Simulation summary

Compound	Symmetry	System	Method	Remark	Result
6H-zinc sulfide	-	Ge dopant on a S site (site 1 of 3), 1 of 24 replaced	r2SCAN+D3(BJ)	doubtful: the moment doesn't fit the electron count, so bands are partly filled on this k-mesh	net spin magnetic moment per cell 0.875 Bohr magnetons; highest spin moment of any atom 0.217 Bohr magnetons
BiRuSc₂(110) surface	#123	9.2 Å thick layer	LDA	-	vacuum work function 4.24 eV
TiAl (titanium aluminide)	#166	(0001) slab, 9.1 Å thick layer	LDA	-	N(E) within ~0.2 eV of E_F 0.511 states/eV per atom
CoTa₂(100) surface	#140	12.1 Å thick layer	r2SCAN+rVV10	-	vacuum work function 3.71 eV
AlAs₃B₃P	#6	-	optPBE-vdW	-	N(E) within ~0.4 eV of E_F 0.042 states/eV per atom
BaFeSi3	I4mm	-	GGA-PBEsol	-	a-axis length 4.242 Å; lattice constant c 9.919 Å; density ρ 5.163 g cm⁻³; avg. NN distance r_NN 2.493 Å; shortest interatomic distance d_min 2.333 Å
SrPdRhGe2	P4/nmm	neutral Ge-on-Rh antisite, 30-atom cell	r2SCAN+SOC	-	N(E) within ~0.4 eV of E_F 0.429 states/eV per atom
B2 ruthenium aluminide	#221	Bi dopant on an Al site, 1 of 16 replaced	WC	doubtful: it includes the strain energy of another functional's geometry	substitutional energy 2.75 eV
A15 Ti3Ir	Pm-3n	Mo substituting for Ir, 1 in 8	r2SCAN+SOC	-	N(E) within ~0.4 eV of E_F 1.267 states/eV per atom
GeSc₄Te₄(110) surface	#12	11.3 Å thick layer	LDA	-	EA 4.47 eV
SnTe₂ (tin ditelluride)	#164	-	rev-vdW-DF2	-	calculated E_gap 0.00 eV
ordered Hf₀.₇₅Ti₀.₂₅Te₂	#166	atomically thin sheet, thickness of 2 layers	MS-B86bl	-	calculated E_gap 0.00 eV
Mg4PdAu2	R-3m	(0001) surface, 7.3 Å film	r2SCAN+SOC	doubtful	N(E) within ~0.2 eV of E_F 0.381 states/eV per atom
BaGaS₄Sb	#11	neutral S vacancy defect (site 3 of 3), calculated in a cell of 28 atoms	GGA-PBEsol	-	average displacement of first-nearest-neighbor atoms away from the defect site -0.404 Å; greatest distance moved by any host atom 0.515 Å
AuGaZr	-	thin film exposing the (112̄0) face, slab thickness of about 9 Å	LDA	-	N(E) within ~0.2 eV of E_F 0.926 states/eV per atom
MgMn₂Pd₅	#12	Cd dopant on a Pd site (next to 2 Mg, 4 Mn and 6 Pd), 1 of 20 replaced	LDA	doubtful: it includes the strain energy of another functional's geometry	substitutional energy 0.44 eV
Mo₂Zn(101̄0) surface	#164	11.5 Å thick layer	r²SCAN	-	avg. NN distance r_NN 2.528 Å; film thickness (nucleus to nucleus) 9.774 Å; shortest interatomic distance d_min 2.401 Å
CdHgMgS₃	#8	-	HSE	-	calculated largest E_g near the Fermi energy 2.008 eV; calculated energy gap between occupied and unoccupied states 2.008 eV
AgBr₄Cs₅(110) surface	#139	3.6 Å thick layer	PBEsol+D3	-	EA 0.83 eV
Ge₂Si	#1	Bi dopant on a Ge site (site 2 of 8), 1 of 16 replaced	PET-OMAD-S (machine-learned potential)	-	substitutional energy 1.28 eV
aragonite calcium carbonate(001) surface	#62	11.9 Å thick layer	HISS	-	ionization potential (IP) 6.95 eV
GeNi₃PtSi₃	#146	Pd dopant on a Pt site, 1 of 4 replaced	HSE	-	N(E) within ~0.4 eV of E_F 0.271 states/eV per atom
AlS₃Si	#162	-	PET-OMAD-S+D3(BJ) (machine-learned potential)	-	ΔE_f -0.95 eV atom⁻¹
Ag₅Co₇Cu₂	#156	Au dopant on a Cu site (site 1 of 2), 16.7% Au doping	GGA-PBEsol	-	N(E) within ~0.4 eV of E_F 0.755 states/eV per atom; spin polarization near E_F -56.58 %; net spin magnetic moment per cell 35.08 Bohr magnetons; highest spin moment of any atom 1.767 Bohr magnetons
Co3AuSn2	-	(10-10) film, about 11 Å thick (on the ordered crystal's own axes)	vdW-DF-cx	-	vacuum work function 4.67 eV
C₂N₂TaTi₃(112̄0) surface	#166	7.6 Å thick layer	rev-vdW-DF2	-	N(E) within ~0.2 eV of E_F 0.416 states/eV per atom
As₅Sc₆Se(010) surface	#12	17.2 Å thick layer	r²SCAN	-	E_surf 1.57 J/m^2
BiHfZr(110) surface	#107	7.9 Å thick layer	TM	-	N(E) within ~0.2 eV of E_F 1.209 states/eV per atom
CNSi₂Ti₄	#164	Ga dopant on a Si site, 1 of 8 replaced	r²SCAN	-	a-axis length 3.014 Å; lattice constant c 12.85 Å; mean dopant–neighbour distance over the 12 closest atoms 2.863 Å; volumetric strain based on volume per atom 0.671 %
InPd₂(110) surface	#12	7.4 Å thick layer	BEEF-vdW	doubtful: it includes the strain energy of another functional's geometry	E_surf 1.27 J/m^2
PtS₂ (platinum disulfide)	#186	atomically thin sheet, 1-layer	sX-LDA	-	absorptance of the freestanding film at 589 nm 0.147 %; absorptance of the freestanding film at 193 nm 3.565 %
ordered Sn₀.₅Si₀.₅O₂	#65	Ge dopant on a Sn site, 1 of 4 replaced	HSE	-	calculated largest E_g near the Fermi energy 4.474 eV; calculated energy gap between occupied and unoccupied states 4.474 eV